First-principles data

When indium monosulfide (#194) (gap: HSE06, wavelength: 589, thickness: 500) is calculated with an independent-particle absorption spectrum with spin-orbit coupling (r²SCAN, with HSE06's shift), the computed optical absorption edge minus bandgap (with SOC) is 0.09 eV, the n(589 nm) with SOC is 2.76 and the birefringence Δn at 589 nm including spin-orbit coupling is 0.235.